1. bixbyite In2O3 (Ia-3), Ge on In's site next to N on O's site, charge +1, spin 1/2, on the In site with 6 O at a mean 2.18 Å, about C1 symmetry, nucleus: In with 5 O at 2.13 to 2.32 Å and 1 N at 2.25 Å, 2.25 Å from the atom with the most spin: hybrid DFT (HSE06) (remark: this charge is never the stable one; the isotropic part lacks core polarization) principal ¹¹⁵In hyperfine coupling constant of smallest magnitude -143 MHz, indium-115 hyperfine tensor eigenvalue with the second-largest absolute value -145 MHz, ¹¹⁵In HFC tensor principal value of greatest magnitude -155 MHz